{"compound": "C interstitial defect in the vicinity of the nitrided SiO₂/4H-SiC{0001} polar-face interface", "system": "0.6 Å into the amorphous SiO2 from interface 2, the C face, (000-1), of 4H-SiC against nitrided SiO2, bonded to 1 C + 3 Si at charge +2, bonded to 1 C + 2 Si at charge -4", "method": "HSE06", "remark": "one site in one model; one charge is only metastable; includes a wider rearrangement of the stack; its rebonding leaves an atom further out short of a bond; the defect moves or rebonds away from this site; not converged with the cell's size; this method missed its lab check", "position of the -1/-3 charge transition level relative to the valence-band maximum of 4H-SiC [eV]": 3.57, "-1/-3 transition level below the CBM of 4H-SiC [eV]": -0.44, "-1/-3 trap level above the valence band edge of amorphous SiO₂ [eV]": 5.85, "CTL (-1/-3) depth below the a-SiO₂ CBM [eV]": 1.63, "position of the -2/-3 charge transition level relative to the valence-band maximum of 4H-SiC [eV]": 3.28, "-2/-3 transition level below the CBM of 4H-SiC [eV]": -0.15}